Simulation summary

monoclinic zirconium oxide in P21/c, C substituting for O (C_O), on the O site with 3 Zr neighbours at a mean 2.09 Å, net spin 1 μB at charge +3 and 2 μB at charge +2 / r2SCAN (remark: it has rearranged away from the named sites; one charge is never the lowest (negative U); the spin is unsure; one vibration describes it poorly; such values missed their lab check) / Huang–Rhys factor for lattice relaxation after the charge-state change +2 → +3, evaluated in charge state +3 24 / effective phonon energy ħΩ in charge state +3, along the +3/+2 configuration coordinate 76 meV / effective phonon energy ħΩ in charge state +2, along the +3/+2 configuration coordinate 32 meV
α-quartz silicon(IV) oxide in P3221, Ge-B pair (Ge_Si–B_Si), net spin 1 μB at charge -2 and 0 μB at charge -3, in a metastable form at charge -3 / r2SCAN (remark: one charge is never the lowest (negative U); the pair isn't bound at some charges; an unsure charge correction; one vibration describes it poorly; such values missed their lab check) / Huang–Rhys factor for lattice relaxation after the charge-state change -3 → -2, evaluated in charge state -2 42 / effective phonon energy ħΩ in charge state -2, along the -2/-3 configuration coordinate 38 meV / Huang–Rhys factor for lattice relaxation after the charge-state change -2 → -3, evaluated in charge state -3 32 / effective phonon energy ħΩ in charge state -3, along the -2/-3 configuration coordinate 62 meV / full width at half maximum of the emission band at 0 K for hole capture at charge -3 0.57 eV
diamond cubic Si in Fd-3m, Bi on Si's site next to interstitial Si, net spin 1 μB at charge +2 and 0 μB at charge +1, in a metastable form at charge +2 / DD-r²SCAN (remark: one charge is never the lowest (negative U); the pair isn't bound at some charges; one vibration describes it poorly; such values missed their lab check) / Huang–Rhys factor for lattice relaxation after the charge-state change +1 → +2, evaluated in charge state +2 16 / effective phonon energy ħΩ in charge state +2, along the +2/+1 configuration coordinate 34 meV / Huang–Rhys factor for lattice relaxation after the charge-state change +2 → +1, evaluated in charge state +1 9.2 / effective phonon energy ħΩ in charge state +1, along the +2/+1 configuration coordinate 25 meV
α-aluminium oxide, H-Zn pair (H_i–Zn_Al), net spin 0 μB at charge 0 and 1 μB at charge -1, in a metastable form at charge 0 / HSE06 (remark: one charge is never the lowest (negative U); one vibration describes it poorly; such values missed their lab check) / Huang–Rhys factor for lattice relaxation after the charge-state change -1 → 0, evaluated in charge state 0 24 / effective phonon energy ħΩ in charge state 0, along the 0/-1 configuration coordinate 185 meV / effective phonon energy ħΩ in charge state -1, along the 0/-1 configuration coordinate 55 meV
monoclinic hafnium dioxide in P21/c, In-F pair (In_Hf–F_O), on the O site with 3 Hf neighbours at a mean 2.08 Å, net spin 1 μB at charge -1 and 0 μB at charge -2 / HISS (remark: one charge is never the lowest (negative U); it has rearranged away from the named sites; one vibration describes it poorly; from an extrapolated curve; such values missed their lab check) / Huang–Rhys factor for lattice relaxation after the charge-state change -1 → -2, evaluated in charge state -2 66
zincite (zinc monoxide), P substituting for O (P_O), net spin 0 μB at charge +3 and 1 μB at charge +2, in a metastable form at charge +3 / HISS (remark: the same atoms are lower as another defect; a lower electronic state was found; it has rearranged away from the named sites; one charge is never the lowest (negative U); one vibration describes it poorly; from an extrapolated curve; such values missed their lab check) / Huang–Rhys factor for lattice relaxation after the charge-state change +3 → +2, evaluated in charge state +2 67
hexagonal La2O3 in P-3m1, Sn on La's site, net spin 0 μB at charge -1 and 1 μB at charge -2, in a metastable form at charge -1 / HSE06 (remark: one charge is never the lowest (negative U); one vibration describes it poorly; from an extrapolated curve; such values missed their lab check) / Huang–Rhys factor for lattice relaxation after the charge-state change -1 → -2, evaluated in charge state -2 87
α-quartz germanium oxide, vacant Ge site (Vac_Ge), net spin 0 μB at charge -2 and 1 μB at charge -3, in a metastable form at charge -2 / DD-r²SCAN (remark: a lower electronic state was found; one charge is never the lowest (negative U); an unsure charge correction; one vibration describes it poorly; from an extrapolated curve; such values missed their lab check) / Huang–Rhys factor for lattice relaxation after the charge-state change -2 → -3, evaluated in charge state -3 54
beta-gallia in C2/m, Re substituting for Ga (Re_Ga), on the Ga site with 4 O neighbours at a mean 1.84 Å, net spin 0 μB at charge +4 and 1 μB at charge +3, in a metastable form at charge +3 / r2SCAN (remark: one vibration describes it poorly; such values missed their lab check) / Huang–Rhys factor for lattice relaxation after the charge-state change +3 → +4, evaluated in charge state +4 45 / effective phonon energy ħΩ in charge state +4, along the +4/+3 configuration coordinate 20 meV / Huang–Rhys factor for lattice relaxation after the charge-state change +4 → +3, evaluated in charge state +3 86 / effective phonon energy ħΩ in charge state +3, along the +4/+3 configuration coordinate 15 meV / FWHM at 0 K of the luminescence from electron capture by a centre of charge +4 0.40 eV
wurtzite aluminium nitride, H-Mg pair (H_i–Mg_Al), net spin 0 μB at charge 0 and 1 μB at charge -1, in a metastable form at charge -1 / HSE06 (remark: one charge is never the lowest (negative U); one vibration describes it poorly; such values missed their lab check) / Huang–Rhys factor for lattice relaxation after the charge-state change -1 → 0, evaluated in charge state 0 20 / effective phonon energy ħΩ in charge state 0, along the 0/-1 configuration coordinate 196 meV / effective phonon energy ħΩ in charge state -1, along the 0/-1 configuration coordinate 74 meV / full width at half maximum of the emission band at 0 K for hole capture at charge -1 0.90 eV
bixbyite indium sesquioxide, Se substituting for O (Se_O), net spin 0 μB at charge +6 and 1 μB at charge +5 / HSE06 (remark: it has rearranged away from the named sites; one charge is never the lowest (negative U); an unsure charge correction; one vibration describes it poorly; from an extrapolated curve; such values missed their lab check) / Huang–Rhys factor for lattice relaxation after the charge-state change +6 → +5, evaluated in charge state +5 62